Simulation summary

a shorted capacitor of tetragonal (P4mm) PbZr0.5Ti0.5O3 (001) between O-ended IrO2(101) electrodes (11 cation planes thick, ending in (Zr,Ti)O2, ordered alloy, rutile IrO2 strained to fit the film, abrupt single-domain model) was studied in PBEsol on r2SCAN+rVV10 geometries (remark: the same calculation in HSE06 missed its lab check; the electrode is strained by up to 5.9%; an electrode reconstructed), where its EC − EF at the interface that the polarisation points away from equals 1.61 eV, its φBn at the interface where P points from the film into the electrode equals 0.57 eV, its hole barrier height for polarization directed away from the interface equals 0.78 eV and its Schottky barrier for holes ΦBp (P toward the contact) equals 1.83 eV. Within HSE06 band edges on the r2SCAN+rVV10 line-up, a short-circuited W(110)/HfO2(001)/W(110) capacitor with a polar Pca2_1 film (8 cation planes thick, bcc W strained to fit the film, abrupt single-domain model, polarization counted from cubic fluorite, with 1 O removed for each outermost cation at its top interface, polarized toward the top interface) (remark: this method missed its lab check) is found to have an EC − EF at the interface that the polarisation points away from of 2.06 eV, a φBn at the interface where P points from the film into the electrode of 1.11 eV, a hole barrier height for polarization directed away from the interface of 4.03 eV and a Schottky barrier for holes ΦBp (P toward the contact) of 4.98 eV. Within r2SCAN+rVV10, a shorted thin-film capacitor of wurtzite-structured Zn0.67Mg0.33O(0001) with Ir-terminated IrAl(001) as top and bottom electrodes (8 cation monolayers, alloy ordered with zigzag chains of the minor cation, misfit taken up by straining the CsCl-type IrAl, atomically abrupt interfaces, no domain walls) (remark: the same calculation in HSE06 missed its lab check; the electrode is strained by up to 6.2%; a band edge is near the Fermi level in r2SCAN+rVV10, so carriers may spill into the film) is found to have an EC − EF at the interface that the polarisation points away from of 0.00 eV, a φBn at the interface where P points from the film into the electrode of 0.76 eV, a hole barrier height for polarization directed away from the interface of 2.13 eV and a Schottky barrier for holes ΦBp (P toward the contact) of 1.38 eV. Within LDA on r2SCAN+rVV10 geometries, a shorted capacitor of tetragonal (P4mm) PbTiO3 (001) on SrO-ended SrRuO3(001) and under Ir(001) (17 cation planes thick, ending in TiO2, cubic perovskite SrRuO3 and fcc Ir strained to fit the film, abrupt single-domain model, polarized away from the top interface, reached by spontaneous reversal from the opposite polarity) (remark: the same calculation in HSE06 missed its lab check; carriers spilled into the film in r2SCAN+rVV10, so barriers and fields reflect a pinned band edge, not the interface) is found to have an EC − EF at the interface that the polarisation points away from of 0.32 eV, a φBn at the interface where P points from the film into the electrode of -0.27 eV, a hole barrier height for polarization directed away from the interface of 1.27 eV and a Schottky barrier for holes ΦBp (P toward the contact) of 1.86 eV. Within r2SCAN+rVV10, a shorted thin-film capacitor of wurtzite-structured AlN(0001) with Ti-terminated TiN(111) as top and bottom electrodes (8 cation planes thick, rock-salt TiN strained to fit the film, abrupt single-domain model, with 1 N added for each outermost cation at its top interface, polarized away from the top interface) (remark: the same calculation in HSE06 missed its lab check; an electrode reconstructed) is found to have an EC − EF at the interface that the polarisation points away from of 3.84 eV, a φBn at the interface where P points from the film into the electrode of 2.64 eV, a hole barrier height for polarization directed away from the interface of 1.05 eV and a Schottky barrier for holes ΦBp (P toward the contact) of 2.25 eV. Within HSE06 band edges on the r2SCAN+rVV10 line-up, an MFM capacitor at 0 V (ferroelectric: Pca21 Hf0.5Zr0.5O2 (111), both electrodes: Rh (111)) (6 cation planes thick, ordered alloy, fcc Rh strained to fit the film, abrupt single-domain model, polarization counted from cubic fluorite, with 1 O added for each outermost cation at its top interface, polarized toward the top interface) (remark: this method missed its lab check) is found to have an EC − EF at the interface that the polarisation points away from of 2.60 eV, a φBn at the interface where P points from the film into the electrode of 3.38 eV, a hole barrier height for polarization directed away from the interface of 3.16 eV and a Schottky barrier for holes ΦBp (P toward the contact) of 2.38 eV. a shorted thin-film capacitor of wurtzite-structured Al0.67Sc0.33N(0001) with Ti-terminated TiN(111) as top and bottom electrodes (8 cation planes thick, ordered alloy with zigzag chains of the rarer cation, rock-salt TiN strained to fit the film, abrupt single-domain model, with 1/3 H added for each outermost cation at its top interface, polarized away from the top interface) was studied in HSE06 band edges on the r2SCAN+rVV10 line-up (remark: this method missed its lab check; the electrode is strained by up to 5.6%), where its EC − EF at the interface that the polarisation points away from equals 1.10 eV, its φBn at the interface where P points from the film into the electrode equals 2.13 eV, its hole barrier height for polarization directed away from the interface equals 3.23 eV and its Schottky barrier for holes ΦBp (P toward the contact) equals 2.20 eV. a shorted FeCAP made of (001)-oriented Pca21 Hf0.5Zr0.5O2 and (111)-oriented, titanium-terminated TiN electrodes (ordered-alloy film of 8 cation layers, rocksalt TiN strained to the film lattice, monodomain with sharp interfaces, P relative to cubic fluorite, 1/2 F added per outermost cation at the top interface, P directed away from the top electrode) was studied in HSE06 band edges on the r2SCAN+rVV10 line-up (remark: this method missed its lab check), where its φBn at the interface where P points from the film into the electrode equals 0.81 eV. a shorted capacitor of polar (Pca21) ZrO2 (111) between Ru(0001) electrodes (6 cation planes thick, hcp Ru strained to fit the film, abrupt single-domain model, polarization counted from cubic fluorite, with 1 O removed for each outermost cation at its top interface, polarized away from the top interface) was studied in r2SCAN+rVV10 (remark: the same calculation in HSE06 missed its lab check), where its EC − EF at the interface that the polarisation points away from equals 1.41 eV, its φBn at the interface where P points from the film into the electrode equals 1.81 eV, its hole barrier height for polarization directed away from the interface equals 2.95 eV and its Schottky barrier for holes ΦBp (P toward the contact) equals 2.56 eV. Within PBEsol on r2SCAN+rVV10 geometries, a wurtzite Ga0.67Sc0.33N(0001) capacitor with Re(0001) electrodes under short-circuit boundary conditions (monodomain ordered-alloy slab of 8 cation planes, minority cations forming zigzag chains, hcp Re strained to be commensurate with the slab) (remark: the same calculation in HSE06 missed its lab check; an interface reacted) is found to have an EC − EF at the interface that the polarisation points away from of 1.31 eV, a φBn at the interface where P points from the film into the electrode of 1.44 eV, a hole barrier height for polarization directed away from the interface of 1.69 eV and a Schottky barrier for holes ΦBp (P toward the contact) of 1.56 eV. Within TASK on r2SCAN+rVV10 geometries, a shorted capacitor of wurtzite Al0.67Sc0.33N (0001) between Pd(001) electrodes (8 cation planes thick, ordered alloy with zigzag chains of the rarer cation, fcc Pd strained to fit the film, abrupt single-domain model) (remark: the same calculation in HSE06 missed its lab check; the electrode is strained by up to 6.7%; an electrode reconstructed) is found to have an EC − EF at the interface that the polarisation points away from of 2.51 eV, a φBn at the interface where P points from the film into the electrode of 1.89 eV, a hole barrier height for polarization directed away from the interface of 1.26 eV and a Schottky barrier for holes ΦBp (P toward the contact) of 1.89 eV. Within PBEsol on r2SCAN+rVV10 geometries, a shorted FeCAP made of (001)-oriented Pca21 ZrO2 and (111)-oriented, titanium-terminated TiN electrodes (8 cation planes thick, rock-salt TiN strained to fit the film, abrupt single-domain model, polarization counted from cubic fluorite, with 1/2 F added for each outermost cation at its top interface, polarized away from the top interface) (remark: the same calculation in HSE06 missed its lab check; a band edge is near the Fermi level in r2SCAN+rVV10, so carriers may spill into the film; electrons in the film probably pin an interface's barrier) is found to have an EC − EF at the interface that the polarisation points away from of 0.63 eV, a φBn at the interface where P points from the film into the electrode of 0.26 eV, a hole barrier height for polarization directed away from the interface of 3.24 eV and a Schottky barrier for holes ΦBp (P toward the contact) of 3.61 eV.